Calculated properties

| Formula | Space group | System | Theory | Remark | Result |
|---|---|---|---|---|---|
| Fe6GaSn intermetallic | P-6m2, hexagonal | on the lattice of Fe6GaGe | N12 | - | magnetic moment 1.5 μB/atom |
| Mg2ZrTiO6 (magnesium zirconium titanium oxide) | P4/mmm, tetragonal | - | WC | - | electron effective mass 0.28 m_e |
| C6H8B2O4 | P-1, triclinic | - | r²SCAN+D4 | - | calculated band gap 3.6 eV |
| Hf2CN4 | P-3m1, trigonal | - | PET-OMat-S+D3(BJ) (machine-learned potential) | - | shear modulus (Hill average) 32.32 GPa; Young's modulus (Hill average) 91.37 GPa; elastic constant C11 238.4 GPa; elastic constant C12 176.5 GPa; elastic constant C13 104.8 GPa; elastic constant C33 338.3 GPa |
| LiClF | I4/mmm, tetragonal | - | PBEsol+D3 | - | volume 14 Å³/atom |
| Ti2RuNi2Ag5 intermetallic | P4/mmm, tetragonal | - | r²SCAN | - | density of states within about 0.2 eV of the Fermi level 0.680 states/eV per atom; spin polarisation near the Fermi level -6.06 %; largest spin moment on one atom 1.891 μB |
| RhCu7 | Fm-3m | -1% biaxial strain in the (001) plane | r²SCAN | - | density 9.672 g/cm³; mean distance to the nearest neighbour 2.532 Å; shortest distance from Rh to its first shell of neighbours 2.532 Å; longest distance from Rh to its first shell of neighbours 2.563 Å; strain normal to the (001) plane 1.441 % |
| MoNi9As2 (molybdenum nickel arsenide) | P4/mmm, tetragonal | +2.4% biaxial strain in the (110) plane | PBEsol+DMFT | - | calculated band gap 0.0 eV |
| Y5NbZn6 | Immm | - | GGA-PBEsol | - | density of states within about 0.4 eV of the Fermi level 0.825 states/eV per atom |
| Rb2MnBr4 (rubidium manganese bromide) | Fmmm, orthorhombic | -2% uniaxial strain along [001] | optPBE-vdW | - | largest spin moment on one atom 4.318 μB |
| Co3MoSiGe3 | P1, triclinic | at 7.5 GPa | GGA-PBEsol | - | density of states within about 0.2 eV of the Fermi level 0.801 states/eV per atom |
| CeHI2 | P63/mmc | - | rev-vdW-DF2 | - | formation energy -1.4 eV/atom |
| ScBr2I | C2/m, monoclinic | -2.4% biaxial strain in the (001) plane | RS-DDH | - | calculated band gap 4.1 eV |
| Ni2Cu4SiGeO10 | Cm, monoclinic | +1.5% uniaxial strain along [001] | HSE | - | magnetic moment 0.4 μB/atom |
| V2PSe2 | R-3m | on the lattice of Ti2PSe2 | HLE17 | - | magnetic moment 0.6 μB/atom |
| UBi2O6 (uranium bismuth oxide) | P-3m1, trigonal | - | r²SCAN | - | lowest optical phonon at the zone centre (negative if imaginary) 52.40 cm⁻¹; mean electronic relative permittivity 7.255; long-wavelength refractive index (mean over directions) 2.693 |
| Sn8TeS7 | Cm | - | r²SCAN+rVV10 | - | electron effective mass 0.31 m_e |
| C9H7Bi3 | P-1, triclinic | - | BEEF-vdW | - | density of states within about 0.4 eV of the Fermi level 0.135 states/eV per atom |
| C4H10N2S4 | P21/c, monoclinic | - | DFT-LDA | - | calculated band gap 0.4 eV |
| 1T-TiSeS | - | - | DFT-LDA | - | volume 19 Å³/atom |
| φ-AgIn2 | I4/mcm | +1.5% uniaxial strain along [110] | r²SCAN+D3(BJ)-ATM+SOC | - | density of states within about 0.2 eV of the Fermi level 0.379 states/eV per atom |
| SrBa2Te3 | P-3m1 | on the lattice of SrPb2Te3 | r²SCAN | - | electron effective mass 0.33 m_e |
| Au5Mn2Sb (gold manganese antimonide) | I4/mmm, tetragonal | - | DFT-LDA | doubtful: it includes the strain energy of another functional's geometry | formation energy 0.2 eV/atom |
| Y2Ru3Cu intermetallic | R-3m, rhombohedral | +3.6% biaxial strain in the (0001) plane | WC | - | calculated band gap 0.0 eV |